Computed values

r2SCAN on HSE06 geometries predicts that a B–Be defect pair (B(Ga)–Beᵢ) in α-GaN (charge +1, spin 1/2, about Cs symmetry, nucleus: Ga with 4 N at 1.93 to 1.95 Å, 4.81 Å from the atom with the most spin, mean of 2 alike) (remark: this charge is never the stable one; the isotropic part lacks core polarization; in a test radical the isotropic part was over 25% off the all-electron value) has an isotropic hyperfine parameter a(⁶⁹Ga) of 52.5 MHz and a ⁶⁹Ga anisotropic hyperfine parameter b (A∥ = a + 2b) of 2.28 MHz.
DD-PBE0 on HSE06 geometries predicts that Ti on Ga's site next to Zn on Ga's site in beta-Ga2O3 (space group C2/m) (charge +1, spin 1/2, on the Ga site with 4 O at a mean 1.84 Å and the Ga site with 6 O at a mean 2.00 Å, about C1 symmetry, nucleus: Ga with 6 O at 1.93 to 2.07 Å, 2.04 Å from the atom with the most spin) (remark: the isotropic part lacks core polarization) has an isotropic hyperfine parameter a(⁶⁹Ga) of -46.6 MHz and a ⁶⁹Ga anisotropic hyperfine parameter b (A∥ = a + 2b) of -0.14 MHz.